We ran RPBE at r2SCAN's lattice on the complex formed by a vacancy on the As sublattice and a H interstitial in zinc-blende aluminium arsenide (F-43m) (charge state +2, C_3v symmetry) and found that its defect bond length d_H-Al from a single-k-point calculation in the 64-site supercell is 1.678 Å.